Simulation summary

We ran r2SCAN+rVV10 shifted to the HSE06 gap on BaSiTe3 in P-1 and found that its refractive index at 589 nm (at 23° from a) is 3.03, its refractive index at 589 nm (at 40° from c) is 3.50 and its refractive index at 589 nm (at 26° from b) is 3.75.

We ran r2SCAN+rVV10 on monoclinic C6H16BrN in P2_1, #4 and found that its bulk modulus is 11 GPa.

We ran r2SCAN on ScNiGe in Pnma and found that its interband ε2 (0.5 eV) is 46, its interband ε2 (0.75 eV) is 20, its interband ε2 (1 eV) is 20, its interband ε2 (1.25 eV) is 19, its interband ε2 (1.5 eV) is 15 and its interband ε2 (2 eV) is 17.

When ZrTiCo in Imma is calculated with r2SCAN, the plasma frequency is 3.20 eV, the rms Fermi velocity is 3.03 ×10⁵ m/s, the resistivity times mean free path is 15.2 ×10⁻¹⁶ Ω m², the lowest plasma frequency is 3.12 eV, the highest plasma frequency is 3.34 eV and the resistivity times mean free path along best axis is 13.6 ×10⁻¹⁶ Ω m².

We ran HSE06 on monoclinic La2MgIrO6 in P2_1/c, #14 and found that its calculated least direct gap is 1.43 eV.

We ran r2SCAN on hexagonal LaFe3Ge2 in P6_3/mmc, #194 (remark: metallic, and in good metals electrons carry most of the heat) and found that its bulk over shear modulus is 1.83, its longitudinal sound speed is 4.95 km/s, its transverse sound speed is 2.78 km/s, its mean sound speed is 3.10 km/s, its Debye temperature is 357 K and its minimum lattice thermal conductivity is 0.88 W/(m K).

When Ca2GaGe2 in P4/mbm is calculated with r2SCAN, the interband ε2 (3 eV) is 13 and the interband ε2 (5 eV) is 5.6.

When Y2Pt3Al4Ge in P-4m2 is calculated with r2SCAN, the states at the Fermi level is 0.50 per eV per atom.